DFT results

formula & symmetry & case & theory & result \\
\hline
(10-17)-oriented rhombohedral ordered BaSe$_{0.5}$S$_{0.5}$ surface & R-3m & terminated by half a plane of S over Ba & r²SCAN+rVV10 & occupied surface-state level above the bulk VBM 0.39 eV; mean in-plane tensile surface stress 0.1 N/m \\
(310)-oriented orthorhombic Na$_2$CuAs surface & Cmcm & terminated by As over Na & DFT-r2SCAN & occupied surface-state level above the bulk VBM 0.26 eV; mean in-plane tensile surface stress -0.2 N/m \\
(103)-oriented tetragonal Th$_2$N$_2$Te surface & I4/mmm & terminated by N over Th$_2$Te & DFT-r2SCAN & occupied surface-state level above the bulk VBM 0.37 eV; mean in-plane tensile surface stress 1.6 N/m \\
(102)-oriented tetragonal BeAl$_2$SiN$_4$ surface & I-42m & terminated by BeAl$_2$SiN$_4$ over BeAl$_2$SiN$_4$ & DFT-r2SCAN & occupied surface-state level above the bulk VBM 1.24 eV; depth of empty surface states below the conduction band minimum 0.25 eV; mean in-plane tensile surface stress -0.6 N/m \\
(010)-oriented orthorhombic SrPdO$_3$ surface & C222$_1$ & terminated by half a plane of Sr$_2$O$_2$ over 2 O & DFT-r2SCAN & occupied surface-state level above the bulk VBM 0.26 eV; depth of empty surface states below the conduction band minimum 0.21 eV; mean in-plane tensile surface stress 0.3 N/m \\
(10-1)-oriented monoclinic Na$_3$YBr$_6$ surface & P2$_1$/c & terminated by Br over Br, Br and Na & r²SCAN+rVV10 & occupied surface-state level above the bulk VBM 0.62 eV; mean in-plane tensile surface stress 0.2 N/m \\
(110)-oriented cubic Ca$_3$Ga$_2$Si$_3$O$_{12}$ surface & Ia-3d & terminated by half a plane of Ga$_2$O$_2$ over O, 2 O, CaSi, 2 O, CaSi, 2 O, CaSi, 2 O, O, Ga$_2$O$_2$ and O & DFT-r2SCAN & occupied surface-state level above the bulk VBM 0.96 eV; depth of empty surface states below the conduction band minimum 0.57 eV; mean in-plane tensile surface stress 0.3 N/m \\
(210)-oriented barite-type BaBeF$_4$ surface & - & terminated by F over F and BaBeF & DFT-r2SCAN & occupied surface-state level above the bulk VBM 0.72 eV; depth of empty surface states below the conduction band minimum 0.19 eV; mean in-plane tensile surface stress 0.9 N/m \\
(10-1)-oriented monoclinic Cu$_2$WO$_5$ surface & C2/m & terminated by O over O & DFT-r2SCAN & occupied surface-state level above the bulk VBM 0.16 eV; mean in-plane tensile surface stress 0.0 N/m \\
Ba3LaRu2O9 & P63/mmc & (0001) surface, ending in half a plane of La over 3 O & DFT-r2SCAN & occupied surface-state level above the bulk VBM 0.17 eV; mean in-plane tensile surface stress 0.7 N/m \\
(10-14)-oriented ilmenite-type ZnTiO$_3$ surface & - & terminated by O over 2 O & DFT-r2SCAN & occupied surface-state level above the bulk VBM 0.14 eV; mean in-plane tensile surface stress 2.2 N/m \\
Y6WO12 & R-3 & (0001) surface, ending in 3 O over 3 O and 3 Y & DFT-r2SCAN & occupied surface-state level above the bulk VBM 0.19 eV; mean in-plane tensile surface stress 2.1 N/m \\
YRhO3 & Pnma & (001) surface, ending in 2 O over O & DFT-r2SCAN & occupied surface-state level above the bulk VBM 0.20 eV; depth of empty surface states below the conduction band minimum 0.41 eV; mean in-plane tensile surface stress 1.2 N/m \\
(01-12)-oriented rhombohedral BaGeF$_6$ surface & R-3m & terminated by F over 2 F & DFT-r2SCAN & occupied surface-state level above the bulk VBM 0.46 eV; mean in-plane tensile surface stress 0.9 N/m \\
(100)-oriented monoclinic SrSnGeO$_5$ surface & C2/c & terminated by O over O and SrSnGeO & DFT-r2SCAN & occupied surface-state level above the bulk VBM 0.47 eV; depth of empty surface states below the conduction band minimum 0.19 eV; mean in-plane tensile surface stress 2.0 N/m \\
(011)-oriented monoclinic Sn$_4$(C$_2$O$_4$)(PO$_4$)$_2$ surface & P2$_1$/c & terminated by O over SnO, P and SnO & DFT-r2SCAN & occupied surface-state level above the bulk VBM 0.71 eV; depth of empty surface states below the conduction band minimum 0.63 eV; mean in-plane tensile surface stress 0.4 N/m \\